Computed values

Crystal & Theory & Remark & Result \\
\hline
Sn(100) on SrF2(111) (fluorite structure) & r2SCAN+rVV10 & this method failed a lab check: a work of adhesion's change between two substrates & W_sep 0.310 J/m²; W_ad (capped at 2γ_metal) 0.305 J/m²; θ_c 119 deg \\
hexagonal GaN(10-10)/YScO3(110) & r2SCAN+rVV10 & - & W_sep 1.60 J/m²; shortest interatomic distance across the interface 1.90 Å; interface dipole potential step ΔV 0.599 eV \\
two-layer CaPS3 & r2SCAN+rVV10 & this method failed a lab check: work of separation & work of separation W_sep 0.195 J/m² \\
WB2(0001)/GaP(110) & r2SCAN+rVV10 & this method failed a lab check: work of separation & W_sep 3.48 J/m² \\
NaBr(100)/CdGeAs2(110), coincidence cell 4 & r2SCAN+rVV10 & - & W_sep 0.251 J/m²; shortest interatomic distance across the interface 2.92 Å; interface dipole potential step ΔV -0.307 eV \\
CsBr(110)/InP(110) & r2SCAN+rVV10 & - & W_sep 0.383 J/m²; shortest interatomic distance across the interface 3.25 Å; interface dipole potential step ΔV -1.67 eV \\
P42/mnm SnO2(100) on P2/c ZnWO4(010) & r2SCAN+rVV10 & - & W_sep 0.634 J/m²; shortest interatomic distance across the interface 1.96 Å; interface dipole potential step ΔV 0.977 eV \\
ZrTe(10-10)/MgO(100) & r2SCAN+rVV10 & this method failed a lab check: work of separation & W_sep 0.341 J/m² \\